Computed values

ScCu4Sn [F-43m] was studied in r2SCAN-L, where its cell volume per atom equals 14.8 Å³/atom.
Within rVV10, triclinic C8H10N2O6 [No. 1] (-1.2% uniaxial strain along [100]) (remark: doubtful) is found to have a m_e* of 5.25 m0.
triclinic Cu2ZnCdGa2S6 [No. 1] (+2.4% biaxial strain in the (001) plane) was studied in GGA-PBEsol, where its half-trace of the in-plane stress tensor (compression negative) equals 3.507 GPa and its directionally averaged hole effective mass (harmonic mean) equals 0.300 m0.
Within HSE06+D3, C20H20S2 [P-1] (at 1 GPa) is found to have a m_e* of 2.58 m0.